When the band of the torsion of OH bonded to Si (one mode per cell) at the reacting site before the step O-H* + Hf(NEtMe)4 → O-Hf(NEtMe)3* + HNEtMe on OH-terminated amorphous SiO₂ (4.1 OH nm⁻²) (simulation cell of 1.5 nm²) is calculated with GGA-PBEsol (remark: such values missed their lab check in r2SCAN+rVV10; one small patch, and a learned potential made the glass; less sure, as it couples to atoms that were held), the ω_harm is 566 cm^-1.
When the band of the rock of CH3 bonded to Si (the highest in wavenumber of 3 such; 3 modes per cell) at the reacting site after the step Si-H* + SiMe3(NMe2) → Si-SiMe3* + HNMe2 on Si(100)-(2×1)-H phase with all dimers doubly occupied as H–Si–Si–H (simulation cell of 1.2 nm²) is calculated with rev-vdW-DF2 (remark: the product may have lower forms), the intensity-weighted average harmonic wavenumber is 827 cm^-1.